Simulation summary

formula, space group, system, functional, remark, result, measured
orthorhombic ordered Sn0.25Ge0.25Si0.5O2, Immm, +1% uniaxial strain along [100], r2SCAN, -, volume 9.3 Å³ per atom, -
tetragonal Li2PbSb2O7, I4/mmm, -, MACE-MPA-0 (machine-learned potential), -, elastic constant C44 75.90 GPa, -
δ-hafnium(III) nitride, -, -, PBE, doubtful, elastic constant C11 577.9 GPa, C11 679 GPa (rock salt)
HfVO4, Cmmm, -, PBEsol, -, lattice constant a 6.527 Å; lattice constant b 6.589 Å; lattice constant c 3.081 Å; density 7.356 g/cm³; mean distance to the nearest neighbour 1.951 Å; shortest distance from V to its first shell of neighbours 1.911 Å, -
cubic Fe3GaB (iron gallium boride), Pm-3m, spins ferromagnetic, WC, -, calculated band gap 0.00 eV, -
cubic Na-Rh-Pt-Bi compound NaRhPtBi, F-43m, -, MACE-MPA-0 (machine-learned potential), -, lowest optical phonon at the zone centre (negative if imaginary) 80.22 cm⁻¹, -
hexagonal Sc2ZrN2S2, P-6m2, on the lattice of Lu2ZrN2S2, PBE, -, mean distance to the nearest neighbour 2.409 Å; mean distance from the Sc site to its 6 nearest neighbours 2.557 Å, -
InScAl2N4, P3m1, -, PBEsol, -, mean electron mass 0.26 electron masses, -
cassiterite (tin(IV) oxide), -, "+2% biaxial strain in the (110) plane, other dimensions held", LDA, -, lowest optical phonon at the zone centre (negative if imaginary) 121.6 cm⁻¹, -
monoclinic Sc7YN8 (scandium yttrium nitride), C2/m, -, PET-OMat-S (machine-learned potential), -, bulk modulus 186 GPa, -
L12 NiPt3, Pm-3m, -, LDA, -, elastic constant C12 247.7 GPa; elastic constant C44 133.1 GPa; largest spin moment on one atom 0.546 μB; Poisson's ratio (Hill average) 0.343; longitudinal speed of sound in a polycrystal 4.707 km/s; transverse speed of sound in a polycrystal 2.301 km/s, -
rock-salt InN, Fm-3m, -, r2SCAN, -, calculated smallest direct gap 1.253 eV, InN (P63mc): band gap 0.7 eV (approximate)
orthorhombic In4SbBi3, Pmma, Pmma order with 25% unlike pairs, PBE, -, energy of formation 0.00 eV per atom, -
orthorhombic SrMn4AlO7 (strontium manganese aluminum oxide), Cmc21, -, r2SCAN, -, net moment 0.08 μB per atom, -
rhombohedral CsTlPb2F6 (cesium thallium lead fluoride), R3, -, PBE, -, calculated band gap 3.48 eV, -
NaLiSi2, Imm2, -, PBE, -, lattice constant a 4.609 Å; lattice constant b 6.949 Å; lattice constant c 6.621 Å; density 1.348 g/cm³; mean distance to the nearest neighbour 2.534 Å; shortest distance from Na to its first shell of neighbours 2.899 Å, -
ZrPt7Si8, Pm, -, MACE-MPA-0 (machine-learned potential), without LO-TO splitting, top optical phonon 375 cm⁻¹, -
Au4CuIn2Sn, Pmm2, -, PBE, "doubtful: the k-mesh, or the interpolation on it, may be too coarse", density of states within about 0.2 eV of the Fermi level 0.337 states/eV per atom, -
Nb4S3Se4Te, P3m1, on the lattice of Mo4S3Se4Te, rev-vdW-DF2, -, mean distance to the nearest neighbour 2.534 Å; mean distance from the Nb site to its 6 nearest neighbours 2.564 Å, -
trigonal ordered In0.5Ga0.5P, P3m1, +1.8% shear strain between [1-100] and [11-20], PET-OMat-S (machine-learned potential), -, lowest optical phonon at the zone centre (negative if imaginary) 60.47 cm⁻¹, -
cubic perovskite rubidium trifluoromanganate, -, on the lattice of KMnF3, PBE+U, -, largest spin moment on one atom 4.684 μB, -
orthorhombic Ag-In-Sn compound Ag2InSn, Cmmm, -1% biaxial strain in the (010) plane, r2SCAN, -, longest distance from Sn to its first shell of neighbours 3.123 Å; strain normal to the (010) plane 0.804 %, -
ReSTe, -, nanosheet, PBE, doubtful, work function 3.82 eV, -
rhombohedral ordered Si0.5Ge0.5, R-3m, +1% biaxial strain in the (0001) plane, GFN1-xTB (tight binding), -, calculated band gap 0.00 eV, "Si0.5Ge0.5 (alloy, amorphous): optical gap 1.45 eV (film, hydrogenated a-Si,Ge:H, about 50 at.% Ge, glow discharge, Tauc plot)"